DFT-r2SCAN run on ordered Pt3Ge1.5Si0.5 [C2/m, monoclinic], neutral antisite Pt on the Ge sublattice (PtGe) (8-fold site), 30-site supercell, all Δμ = 0 relative to the elemental phases finished: ΔEf = 0.3 eV